Formula  Case  Theory  Remark  Result
unsupported 3-cation-layer ZrO2 (111) slab cleaved from the monoclinic P21/c phase  4 H2O adsorbed on each surface per 49 Å² cell  one-shot HSE06 on r2SCAN+rVV10 orbitals and geometries  not checked against measurements  energy relative to the bulk monoclinic (P21/c) phase and free H2O at 0 K -39.7 meV per cation
a free-standing (100) film of 6 cation layers cut from monoclinic (P21/c) Hf0.5Zr0.5O2  Hf and Zr in alternate planes, with 1 H2O taken up on each face per 27 Å² cell  HSE06 on r2SCAN+rVV10 geometries  not checked against measurements  energy relative to the bulk monoclinic (P21/c) phase and free H2O at 0 K 208.7 meV per cation
Pca2_1 HfO2 (100) slab in vacuum (6 cation layers)  polar c axis, coverage of 1 H2O per 25 Å² on each face  one-shot HSE06 on r2SCAN+rVV10 orbitals and geometries  not checked against measurements  energy relative to the bulk monoclinic (P21/c) phase and free H2O at 0 K 183.0 meV per cation; energy of the crystal that it was cut from relative to the bulk monoclinic (P21/c) phase 71.9 meV per cation